rVV10 run on Cr2S3Se (space group P3m1) finished: lowest optical phonon at the zone centre (negative if imaginary) = 23.24 cm⁻¹
r²SCAN+SOC run on SnPb2SSeTe (space group Amm2) finished: volume = 30.0 Å³ per atom